According to r²SCAN-D4//rev-vdW-DF2, solid W(iPr-amd)(C5Me5)(C3H9NSi) (C3H9NSi has SMILES C[Si](C)(C)[N-2]) (molecular crystal, space group P21/c, 8 formula units per primitive cell) (remark: the same calculation in rev-vdW-DF2 missed its lab check on differences between like compounds) has a vibrationless sublimation energy Δ_subE at 0 K of 123.5 kJ mol⁻¹, a latent heat of sublimation at 298 K, estimated by subtracting 2RT from the static energy of 118.5 kJ mol⁻¹ and a static sublimation energy (D4 dispersion term only) of 85.5 kJ mol⁻¹.